Task: estimate the r2SCAN result for the complex of substitutional Ru_Ir with off-centre O_Ir in iridium (space group Fm-3m) (108-site supercell, pair separation 4.30 Å, lattice-site separation 4.72 Å, 1 common host neighbor, O coordinated by 3 Ir).
Answer: excess relaxation volume of the pair over the two separated defects combined 0.0 Å³, largest shift in position of any host atom 0.11 Å, Bader charge on Ru 0.38 e, d$_{min}$(Ru-Ir) 2.63 Å, Ru off-site displacement 0.00 Å and Bader charge on O -0.79 e

Task: estimate the r2SCAN result for an interstitial oxygen atom paired with a substitutional sulfur atom on the molybdenum site in molybdenum (space group Im-3m) (108-site supercell, pair distance 2.79 Å, no shared host neighbors, O coordinated to 5 Mo).
Answer: excess relaxation volume of the pair over the two separated defects combined 1.2 Å³, largest shift in position of any host atom 0.36 Å, Bader charge on O -1.24 e, d$_{min}$(O-Mo) 1.95 Å, Bader charge on S -1.01 e and d$_{min}$(S-Mo) 2.43 Å

Task: estimate the r2SCAN result for the Ir_Cu-O_i pair in copper (space group Fm-3m) (108-site supercell, pair separation 2.08 Å, 4 common host neighbors, O coordinated by 5 Cu).
Answer: excess relaxation volume of the pair over the two separated defects combined 0.0 Å³, largest shift in position of any host atom 0.30 Å, Bader charge on Ir -0.42 e, d$_{min}$(Ir-Cu) 2.51 Å, Ir off-site displacement 0.13 Å and Bader charge on O -1.09 e